DFT results

BeMg3C8 (Immm, #71) by r2SCAN+rVV10 (remark: doubtful) -> directionally averaged hole effective mass (harmonic mean) 1.382 m₀
Li2TaNbO6 (Amm2) by GGA-PBEsol -> directionally averaged hole effective mass (harmonic mean) 3.179 m₀, shear modulus (VRH average) 18.50 GPa, E_VRH 51.17 GPa, Poisson's ratio (Voigt–Reuss–Hill average) 0.383, longitudinal wave speed cL in a polycrystal 4.609 km/s
Pb4SSeTe2 (R3m, #160) by r²SCAN -> directionally averaged hole effective mass (harmonic mean) 0.888 m₀
AlNaP2Se4S2 (P1, #1) by r2SCAN+D3(BJ)-ATM -> directionally averaged hole effective mass (harmonic mean) 1.072 m₀, ΔE_mix vs. C2 NaAlP2Se6 and C2 NaAlP2S6 5.841 meV atom⁻¹
GaMgTlI2Br4 (C2, #5) by LDA -> directionally averaged hole effective mass (harmonic mean) 0.708 m₀
Mg2Ba2As2O (I4/mmm, #139) by r²SCAN -> directionally averaged hole effective mass (harmonic mean) 0.519 m₀
MoAl2SrBa2O9 (P-3m1, #164) by r2SCAN+D3(BJ)-ATM -> directionally averaged hole effective mass (harmonic mean) 1.164 m₀, highest Gamma-point phonon wavenumber of the calculated cell 782.2 cm^-1, ΔE_mix vs. P-3m1 Sr3Al2MoO9 and P-3m1 Ba3Al2MoO9 6.631 meV atom⁻¹
KCsTe (P4/nmm, #129) by GGA-PBEsol -> directionally averaged hole effective mass (harmonic mean) 1.275 m₀, shear modulus (VRH average) 6.07 GPa, E_VRH 15.82 GPa, second-order elastic constant C11 22.13 GPa, second-order elastic constant C12 6.02 GPa
Sn6SiO8 (F-43m, #216) by r2SCAN+rVV10 (remark: doubtful) -> directionally averaged hole effective mass (harmonic mean) 1.468 m₀
AuYBaTe3 (Cmcm, #63) by GGA-PBEsol -> directionally averaged hole effective mass (harmonic mean) 0.238 m₀, shear modulus (VRH average) 18.32 GPa, E_VRH 47.91 GPa, Poisson's ratio (Voigt–Reuss–Hill average) 0.307, longitudinal wave speed cL in a polycrystal 3.005 km/s
In4CdMgO8 (F-43m, #216) by MGGAC (remark: doubtful) -> directionally averaged hole effective mass (harmonic mean) 4.070 m₀
Mg2PAs3 (Cmc2_1, #36) by GGA-PBEsol (remark: doubtful) -> directionally averaged hole effective mass (harmonic mean) 0.195 m₀
Ir3CoSb4Te4 (R3, #146) by LDA+U -> directionally averaged hole effective mass (harmonic mean) 0.251 m₀, ΔE_mix vs. P213 IrSbTe and P213 CoSbTe 8.242 meV atom⁻¹
SnSiO4 (P6_3, #173) by TASK -> directionally averaged hole effective mass (harmonic mean) 3.270 m₀
ZnMg3Ge2O8 (R-3m, #166) by HLE16 (remark: doubtful) -> directionally averaged hole effective mass (harmonic mean) 1.813 m₀
YSc2In3Se6 (C2/m) by r²SCAN -> directionally averaged hole effective mass (harmonic mean) 0.217 m₀
SnSc2O5 (Cmc2_1, #36) by GGA-PBEsol -> directionally averaged hole effective mass (harmonic mean) 5.943 m₀
Mg4PbTe2Se3 (Cm, #8) by r²SCAN (remark: doubtful) -> directionally averaged hole effective mass (harmonic mean) 1.484 m₀
HgAg2GeS2Se2 (Fmm2, #42) by r²SCAN (remark: doubtful: the gap is so narrow that the bands may be inverted) -> directionally averaged hole effective mass (harmonic mean) 0.141 m₀
AlGa3BP5 (R3m, #160) by r²SCAN -> directionally averaged hole effective mass (harmonic mean) 0.261 m₀
AlGaBaTe4 (P4/nbm, #125) by MS1 -> directionally averaged hole effective mass (harmonic mean) 0.344 m₀
Zn2CdBe2Se5 (R3m, #160) by r2SCAN+SOC -> directionally averaged hole effective mass (harmonic mean) 0.464 m₀
AgCsC2 (P4/mmm, #123) by HSE06 (remark: doubtful) -> directionally averaged hole effective mass (harmonic mean) 0.903 m₀
Cu2TlKBr2Cl2 (C2, #5) by GGA-PBEsol -> directionally averaged hole effective mass (harmonic mean) 1.809 m₀, highest Gamma-point phonon wavenumber of the calculated cell 387.4 cm^-1, ΔE_mix vs. I222 KTlCu2Cl4 and I222 KTlCu2Br4 3.264 meV atom⁻¹